Calculated properties

HSE06 hybrid DFT predicts that ordered Zr0.5Ti0.5O (space group P-6, hexagonal) has a calculated band gap of 0.00 eV.

r2SCAN meta-GGA gives CoTiGe (space group P-62m, hexagonal) a largest atomic moment of 1.17 μB, a magnetisation of 0.00 T, a size of the spin polarisation at Fermi level of 0.0 % and a lead of parallel spins over the best other order of -81 meV per magnetic atom.

r2SCAN meta-GGA predicts that Ni4Nd2GeP3 (space group P4mm, tetragonal) (remark: 4f levels left out) has a calculated band gap of 0.00 eV.

r2SCAN meta-GGA predicts that Al2Be3Co (space group P4332, cubic) has a net magnetic moment of 0.00 μB per atom.

r2SCAN meta-GGA predicts that LaCrGe3 (space group P63/mmc) has a density of 6.85 g/cm³, an energy above competing phases of 3 meV/atom, a cohesive energy of 4.31 eV/atom and a states at Fermi level of 0.27 per eV per atom.

r2SCAN meta-GGA gives K2NiH4 (space group I4/mmm) a formation energy of -0.26 eV per atom.

r2SCAN+rVV10 predicts that LiTiON (space group Pmmn) has a net magnetic moment of 0.00 μB per atom.

r2SCAN meta-GGA predicts that BaZnO2 (barium zincate) (space group Pnma, orthorhombic) has a density of 6.15 g/cm³ and a cohesive energy of 4.50 eV/atom.

r2SCAN meta-GGA predicts that TlHf2ZrS6 (space group Cm) has a volume of 27.1 Å³ per atom.

r2SCAN+U gives CrLiGeO4 (space group Pmc21, orthorhombic) a volume of 9.4 Å³ per atom.

Our DFT code (r2SCAN) gives (As, Al)-codoped ZnTe (10^18.62 and 10^18.5 cm⁻³, respectively) grown at 1000 °C and an anion share of 0.66 a log10 of the holes per cm³ of 18.96, an acceptor level of 0.0447 eV, a log10 of the solubility per cm³ of 20.05 and a supersaturation of -0.437 eV.

DD-r2SCANH with spin-orbit coupling predicts that LiTlO2 (space group I41/amd) has an excess of the least direct gap over the band gap by DD-r2SCANH of 1.27 eV.

r2SCAN meta-GGA predicts that Al3Ac3O9H (space group P1, triclinic) (spin polarization neglected) has a density of 8.48 g/cm³, a cohesive energy of 6.20 eV/atom and a states at Fermi level of 0.097 per eV per atom.

r2SCAN+rVV10 predicts that Ag2GeTe3 (space group Imm2, orthorhombic) has a density of 6.03 g/cm³, an energy above competing phases of 21 meV/atom, a cohesive energy of 3.03 eV/atom and a states at Fermi level of 0.17 per eV per atom.

VASP (PBE, rigid bands) predicts that H|Si2|H at −1.7% strain with 15×10¹² electrons per cm² has a Stark shift of the gap of -6 meV, a gate voltage of 2.39 V and a capacitance-equivalent thickness of 1.67 nm.

HSE06 hybrid DFT predicts that Ca2H2Te (space group P-3m1, trigonal) has a calculated band gap of 2.05 eV.

r2SCAN meta-GGA gives PtPdSi (space group C2/m, monoclinic) a formation energy of -0.71 eV per atom.

r2SCAN+rVV10 predicts that the (010) ReTaO6 surface (space group Cm, monoclinic) has a surface energy of 0.97 J/m².

r2SCAN+rVV10 gives MAX-phase InZr2N a volume of 17.3 Å³ per atom.

GGA-PBE gives the Si(CH2)–O–Si(O) dimer terminated by F (left) and CH3 (right) at +2% strain a strain and crowding energy of 1.52 eV per dimer and an ionisation energy of 4.81 eV.

r2SCAN meta-GGA gives PdRaP (space group P21/c, monoclinic) a net magnetic moment of 0.00 μB per atom.

VASP (PBE, k-mesh) gives VV⁰ (Sn cap) in cubic SiC at strain ε = (+1, 0, 0)% a zero-phonon line of 0.9218 eV, a radiative lifetime of 151 ns and a Stark dipole along z of -1.24 D.

r2SCAN+D4 predicts that ThSiTe (space group P4/nmm, tetragonal) has a net magnetic moment of 0.00 μB per atom.

a learned potential, on slabs that it relaxed and DFT didn't gives tetragonal niobyl phosphate a mean surface energy of the equilibrium shape, from slabs that a learned potential relaxed and DFT didn't of 0.94 J/m², a share of the equilibrium shape on its main form of face, from slabs that a learned potential relaxed and DFT didn't of 49 %, a flatness of the equilibrium shape, from slabs that a learned potential relaxed and DFT didn't of 2.99, an elongation of the equilibrium shape, from slabs that a learned potential relaxed and DFT didn't of 1 and a sphericity of the equilibrium shape, from slabs that a learned potential relaxed and DFT didn't of 0.77.